Computed values

baddeleyite (zirconium(IV) oxide), Y-Ge pair (Y_Zr–Ge_Zr), charge 0, spin 1/2, about C1 symmetry, nucleus: Zr with 7 O at 2.07 to 2.21 Å, 2.18 Å from the atom with the most spin
functional: r2SCAN on HSE06 geometries
remark: a lower, rearranged state exists
⁹¹Zr quadrupole coupling constant CQ: -26.5 MHz
Voronoi spin population of the atom: -0.006 electrons